At the PBEsol ΔSCF on r²SCAN+rVV10 geometries level, a surface O atom (bonded to Hf, and to Mo of the adsorbate; accepting an H bond from O; 0.3 Å above the adsorbate-free surface's top heavy atom; one of 2 alike) beside the adsorbed product of the step O-H* + O-MoO2Cl* → (O)2MoO2* + HCl (earlier: MoO2Cl2 binds at O-H and loses Cl as HCl) on hydroxylated monoclinic HfO2(-111), with 2.3 terminal OH and 2.3 bridging OH per nm² (coverage 0.76 per nm²) (remark: its lab check passed, but had no case like this; the product may have lower forms) shows a core-level O 1s binding energy (from the vacuum level of the adsorbate-free surface, calibrated to one measured line) of 535.37 eV and a core-level O 1s binding-energy shift (relative to the substrate's own line) of 0.02 eV.